Computed values

At the LCBOP (force field) level, a sheet of C (-2.4% biaxial strain in its plane) shows a lowest optical phonon at the zone centre (negative if imaginary) of 794.5 cm⁻¹.